Computed values

## Zr₂Ti₃MoCu₂ (P4mm)
r²SCAN+rVV10 results
ρ: 6.81 g cm⁻³
cohesive energy per atom: 5.21 eV per atom
density of states at the Fermi energy: 0.93 per eV per atom

## low cristobalite (silicon dioxide)
DFT-PBE results
ρ: 2.17 g cm⁻³
energy relative to competing phases: -337 meV/atom
cohesive energy per atom: 6.38 eV per atom
expt.: density = 2.26 g/cm³ (cristobalite, X-ray density, phase in fly ash sintered at 1200 C, X-ray diffraction), cohesive energy = 6.4 eV per atom (α-cristobalite)

## InF (indium(I) fluoride) (Fm3̄m)
DFT-PBE results
ρ: 5.10 g cm⁻³
energy relative to competing phases: 157 meV/atom
cohesive energy per atom: 3.26 eV per atom

## K₂NaTaSe₆ (P4̄2m)
DFT-r2SCAN results
ρ: 4.11 g cm⁻³
cohesive energy per atom: 3.54 eV per atom

## HfRuGe (P6̄2m)
DFT-PBE results
ρ: 11.82 g cm⁻³
energy relative to competing phases: 17 meV/atom
cohesive energy per atom: 6.36 eV per atom
density of states at the Fermi energy: 0.40 per eV per atom

## TiCrB (P6̄2m), NM calculation
DFT-r2SCAN results
ρ: 5.64 g cm⁻³
cohesive energy per atom: 5.16 eV per atom
density of states at the Fermi energy: 1.26 per eV per atom

## CaBeO2 (I-42d)
DFT-r2SCAN results
ρ: 3.33 g cm⁻³
energy relative to competing phases: 186 meV/atom
cohesive energy per atom: 5.79 eV per atom

## HfMo₂Te₂O₁₂ (P4̄2₁c)
DFT-r2SCAN results
ρ: 5.69 g cm⁻³
energy relative to competing phases: 58 meV/atom
cohesive energy per atom: 5.28 eV per atom

## BaCdH₄ (Cc)
DFT-r2SCAN results
ρ: 4.65 g cm⁻³
cohesive energy per atom: 2.38 eV per atom

## MnPt3O7 (R-3)
r²SCAN+U+rVV10 results
ρ: 9.18 g cm⁻³

## KTa(AsO₄)₂ (R3̄)
DFT-r2SCAN results
ρ: 4.31 g cm⁻³
energy relative to competing phases: 8 meV/atom
cohesive energy per atom: 5.09 eV per atom

## BaNiIn₂ (Cmcm)
DFT-r2SCAN results
ρ: 6.82 g cm⁻³
energy relative to competing phases: 93 meV/atom
cohesive energy per atom: 3.27 eV per atom
density of states at the Fermi energy: 0.53 per eV per atom

## Li₂CdTi₃O₈ (R3̄m)
DFT-r2SCAN results
ρ: 4.02 g cm⁻³
cohesive energy per atom: 5.71 eV per atom
expt.: Li2CdTi3O8 (ordered spinel, P4332): density = 4.25 g/cm³ (X-ray density)

## Cu2Sb-type MnZnSb
DFT-r2SCAN results
ρ: 7.05 g cm⁻³
energy relative to competing phases: 42 meV/atom
density of states at the Fermi energy: 0.40 per eV per atom
expt.: density = 7.11 g/cm³ (ZrSiSe type, refined occupancies Mn 0.889, Zn 0.942, X-ray diffraction)

## NaTcF₅ (C2/c)
DFT-r2SCAN results
ρ: 3.40 g cm⁻³
energy relative to competing phases: 12 meV/atom
cohesive energy per atom: 4.31 eV per atom

## Cs₂PtBr₆ (cesium hexabromoplatinate(IV)) (P3̄m1)
r²SCAN+rVV10 results
ρ: 5.24 g cm⁻³
cohesive energy per atom: 3.03 eV per atom

## Ac₂Al₂VO₇Br (P4bm)
r²SCAN+U results
ρ: 6.25 g cm⁻³
energy relative to competing phases: 146 meV/atom

## MgCr2O4 (Cmcm)
r²SCAN+U results
ρ: 4.87 g cm⁻³
energy relative to competing phases: 97 meV/atom
expt.: MgCr2O4 (spinel, Fd-3m): density = 4.4 g/cm³

## BaHfN₂ (I4̄2d)
DFT-PBE results
ρ: 7.34 g cm⁻³
cohesive energy per atom: 5.98 eV per atom

## Cs5TlTe3 (Cm)
DFT-PBE results
ρ: 4.02 g cm⁻³
energy relative to competing phases: 14 meV/atom
cohesive energy per atom: 2.33 eV per atom

## Ca₃Sc₂C₇ (I4/mmm)
DFT-r2SCAN results
ρ: 2.86 g cm⁻³
cohesive energy per atom: 5.84 eV per atom

## MgZn2-type ZrOs₂
DFT-r2SCAN results
ρ: 15.60 g cm⁻³
energy relative to competing phases: -10 meV/atom
cohesive energy per atom: 7.74 eV per atom
density of states at the Fermi energy: 0.80 per eV per atom

## Zr₅AgSb₃ (P6₃/mcm)
DFT-r2SCAN results
ρ: 7.99 g cm⁻³
energy relative to competing phases: -23 meV/atom
cohesive energy per atom: 5.04 eV per atom
density of states at the Fermi energy: 0.49 per eV per atom

## MnFeO3(OH) (Pm)
r²SCAN+rVV10 results
ρ: 4.89 g cm⁻³
energy relative to competing phases: 39 meV/atom
cohesive energy per atom: 4.86 eV per atom

## CrSnF₄ (I4/mcm)
r²SCAN+U results
ρ: 4.64 g cm⁻³
energy relative to competing phases: 131 meV/atom

## Th₄CN₃ (Pm3̄m)
DFT-r2SCAN results
ρ: 11.43 g cm⁻³
energy relative to competing phases: 7 meV/atom
cohesive energy per atom: 7.13 eV per atom
density of states at the Fermi energy: 0.39 per eV per atom

## Sr₄Ni₂O₃(AsO₄)₂ (R3̄m)
DFT-r2SCAN results
ρ: 5.25 g cm⁻³
energy relative to competing phases: 73 meV/atom
cohesive energy per atom: 5.03 eV per atom

## Sr₂NiN₂ (I4/mmm)
DFT-r2SCAN results
ρ: 4.79 g cm⁻³
energy relative to competing phases: -75 meV/atom
cohesive energy per atom: 4.29 eV per atom

## RbAgBr₃ (P2₁/c)
DFT-r2SCAN results
ρ: 4.45 g cm⁻³
energy relative to competing phases: 40 meV/atom
cohesive energy per atom: 2.54 eV per atom

## NaBeAs (P6̄m2)
DFT-r2SCAN results
ρ: 3.11 g cm⁻³
energy relative to competing phases: 24 meV/atom
cohesive energy per atom: 3.09 eV per atom
expt.: NaBeAs (Ni2In type, P63/mmc): density = 3.16 g/cm³ (directly measured density)

## ScFeC2 (P4/nmm)
DFT-r2SCAN results
ρ: 5.00 g cm⁻³
energy relative to competing phases: 38 meV/atom
cohesive energy per atom: 6.27 eV per atom
density of states at the Fermi energy: 0.27 per eV per atom

## OH₂SeCl₂ (P1̄)
r²SCAN+D4 results
ρ: 2.59 g cm⁻³